monoclinic HfO2 in P21/c, W on Hf's site next to a vacancy of O, on the O site with 4 Hf neighbours at a mean 2.20 Å, net spin 2 μB at charge 0 and 3 μB at charge -1, in a metastable form at charge -1; r²SCAN (remark: the host also self-traps holes; such values missed their lab check); FWHM at 0 K of the luminescence from hole capture by a centre of charge -1: 0.45 eV
gaseous Ge(OH)(iPr-amd), name: (N,N'-diisopropylacetamidinato)(hydroxo)germanium; G0W0@ωB97X-D3(BJ)//ωB97X-D3(BJ); IE of occupied level 13, numbered from the top with degenerate levels merged: 14.4 eV; IE of occupied level 14, numbered from the top with degenerate levels merged: 14.9 eV; IE of occupied level 15, numbered from the top with degenerate levels merged: 15.4 eV; IE of occupied level 16, numbered from the top with degenerate levels merged: 15.7 eV; IE of occupied level 17, numbered from the top with degenerate levels merged: 16.0 eV; IE of occupied level 18, numbered from the top with degenerate levels merged: 16.9 eV